DFT results

A substitutional Pt impurity at the Zr site in orthorhombic zirconium disilicide (Cmcm, no. 63) was studied in r2SCAN, where its QTAIM atomic charge q(Pt) equals -1.60 e, its local magnetic moment on Pt equals 0 Bohr magnetons, its defect relaxation volume equals 1.7 Å3 and its nearest Pt–Si separation equals 2.30 Å.
A surface Pt atom (bonded to 8 Pt, and to Al of the adsorbate; level with the adsorbate-free surface's top heavy atom; one of 3 alike) beside the adsorbed product of the step AlMe2* → AlMe* + Me* (earlier: AlMe3 monomer dissociates at its bond to Me) on uncovered (111) face of platinum (coverage 0.94 × 10¹⁴ cm⁻²) was studied in r2SCAN on r2SCAN+rVV10 geometries (remark: one Me had left the Al atom beforehand, which the equation doesn't show; the program warned about the relaxation's electronic state; the product may have lower forms), where its ground-state Bader charge of Pt equals -0.24 e and its Bader charge on Pt in the core-hole state, including the charge of the hole equals -0.15 e.
Within r2SCAN, interstitial Pt (Ptᵢ) diffusion in orthorhombic rhodium silicide (Pnma, no. 62) (b is the shortest and c the longest lattice vector) is found to have a Q_Bader(Pt), lowest-energy state of -0.91 e, a Pt magnetic moment in the lowest-energy configuration of 0 Bohr magnetons, a relaxation volume in the lowest-energy state of 22.0 Å3, a shortest Pt-Si distance in the lowest-energy state of 2.41 Å and a shortest Pt-Rh distance in the lowest-energy state of 2.77 Å.